{"formula": "the aqueous conversion of [Zr(HPO4)2(OH)(H2O)2]⁻ (pentagonal bipyramidal, singlet, ligand bound by 4 phosphoryl O, protonated at phosphoryl O ×2) to [Zr(HPO4)2(OH)(H2O)3]⁻ (pentagonal bipyramidal, singlet, ligand bound by 3 phosphoryl O, protonated at phosphoryl O ×2)", "case": "balanced by liquid water; ligand, in any protonation state: phosphate", "xc": "ωB97M-V/SMD//B3LYP-D4 with no outer waters", "remark": "not checked against measurements", "standard Gibbs energy change at 25 °C [kJ/mol]": 6.7}
{"formula": "aqueous conversion of [ReO3(C2H4NO2)(H2O)] (distorted octahedral, singlet, ligand bound by 1 amine N and 1 carboxyl O) to [ReO3(C2H4NO2)] (trigonal bipyramidal, singlet, ligand bound by 1 amine N and 1 carboxyl O)", "case": "balanced by liquid water; ligand, in any protonation state: glycinate", "xc": "ωB97M-V/SMD//B3LYP-D4 with no outer waters", "remark": "not checked against measurements", "standard Gibbs energy change at 25 °C [kJ/mol]": 12.7}